Computed values

## ordered Hf0.5Ti1.5CN in I4/mmm, No. 139
r²SCAN results
cell length a: 4.389 Å
lattice parameter c: 8.666 Å
volumetric mass density: 7.442 g cm⁻³
nearest-neighbor distance averaged over all atoms: 2.158 Å

## Si3C in P-3m1, No. 164, +3% uniaxial deformation along [11-20]
CHGNet 0.3.0 (machine-learned potential) results
remark: doubtful: it relaxed to a cell whose proportions differ from the given one's by over 8%
lowest optical-branch frequency at the BZ center (negative for an imaginary mode): 38.48 cm-1

## NbTiSi in I4/mmm, No. 139
PET-OMat-S (machine-learned potential) results
remark: without LO-TO splitting
maximum zone-center phonon frequency (no LO-TO splitting): 382 cm-1

## TaNb2N in Cmmm
r²SCAN results
lowest optical-branch frequency at the BZ center (negative for an imaginary mode): 104.5 cm-1

## Mg3Y3PtSi2 in P-62m, No. 189
SCAN results
remark: doubtful: it includes the strain energy of another functional's geometry
E_form: -0.90 eV atom⁻¹

## alpha-zirconium monosilicide in Pnma, No. 62
r²SCAN results
K0: 149 GPa

## Sr2Zn2BiSbF2 in P4mm, on the lattice of Ba2Zn2BiSbF2
PET-MAD-S 1.6 (machine-learned potential) results
lowest optical-branch frequency at the BZ center (negative for an imaginary mode): 42.43 cm-1

## Co2Pt2NiAl in P4mm, No. 99
LDA results
density of electronic states g(E) within roughly 0.2 eV on either side of the Fermi level: 1.030 states/eV per atom
spin polarisation in the vicinity of the Fermi level: -43.13 %
largest local spin magnetic moment μ_spin: 1.825 μ_B